{"formula": "(010) ordered In₀.₂₅Al₀.₇₅As surface", "sg": "Cm", "case": "4.1 Å film", "xc": "LDA", "electron affinity (EA) [eV]": 3.8}